Calculated properties

## Al3GaSb2As2 (Fmm2)
DFT (PBE) results
remark: without LO-TO splitting
highest phonon wavenumber at q = 0 (without LO–TO splitting): 338 1/cm

## Fe2HgCd (#225)
MACE-MPA-0 (machine-learned potential) results
remark: not the ground state; without LO-TO splitting
highest phonon wavenumber at q = 0 (without LO–TO splitting): 172 1/cm

## In3GaSbAs3 (R3m)
PET-OMat-S (machine-learned potential) results
remark: without LO-TO splitting
highest phonon wavenumber at q = 0 (without LO–TO splitting): 233 1/cm

## Al4Sb3As (#156)
DFT (PBE) results
remark: without LO-TO splitting
highest phonon wavenumber at q = 0 (without LO–TO splitting): 342 1/cm